formula & symmetry & case & theory & remark & result \\
\hline
Li1 Y3 Zn2(10-12) slab & #164 & - & r²SCAN & - & surface energy per unit area 1.16 J/m² \\
As4 O9 Sm2 & #2 & tin dopant on an arsenic site (SnAs) & the study of a defect in HSE06 (with r2SCAN's lattice and size correction) & 4f levels left out & donor ionisation energy E$_{C}$ − E$_{D}$ calculated with HSE06 2.78 eV; defect acceptor ionization energy E$_{A}$ − E$_{V}$ calculated with HSE06 1.71 eV; depth of the deepest CTL from the closest band edge (HSE06 hybrid functional) 1.71 eV \\
C2 Fe17 Y2 & #12 & - & r²SCAN & - & volume per atom 12.8 Å^3/atom \\
Al4 Ni13 O28 Sb2 Si2 & #12 & - & r2SCAN+U & - & shear modulus G 61 GPa; E 164 GPa \\